First-principles data

| Compound | Space group | Case | Method | Remark | Result |
|---|---|---|---|---|---|
| Mn2Co21B6 | Fm-3m, #225 | -0.75% biaxial strain in the (001) plane | PBEsol | - | density 8.734 g/cm^3; average nearest-neighbor distance 2.072 Å; shortest center-to-vertex distance in the Mn coordination polyhedron 2.309 Å; longest Mn bond length in the first coordination shell 2.309 Å; strain along the (001) plane normal 0.673 % |
| Ag12Al5Sn | P-62m | - | r2SCAN+SOC | - | theoretical band-gap energy 0.00 eV |
| ZrPd2Ge3 | I4/mmm, #139 | on the lattice of ZrNi2Ge3 | r2SCAN | - | electronic density of states near the Fermi level (within about 0.4 eV) 0.302 states/eV per atom |
| Sc2STe2 | R-3m, #166 | +1.6% biaxial strain in the (0001) plane | r2SCAN+rVV10 | - | theoretical band-gap energy 0.34 eV |
| PdPt4Ni3 | I4/mmm | - | EAM (force field) | - | compression modulus 230 GPa |
| Cs2NaMnH6 | P-3m1 | +3% biaxial strain in the (0001) plane | B1WC | doubtful | theoretical band-gap energy 2.29 eV |
| Cd4HgS2Te3 | Cm, #8 | - | PBEsol | - | E_form -0.38 eV/atom |
| Mg3ZnPb2S4Se2 | P1, #1 | - | PBEsol | - | density 4.474 g/cm^3; average nearest-neighbor distance 2.476 Å; unit-cell edge length a 6.358 Å; unit-cell edge length b 7.454 Å; c-axis lattice parameter 7.541 Å; ⟨dNN⟩ (Pb site, 4-fold coordination) 2.910 Å |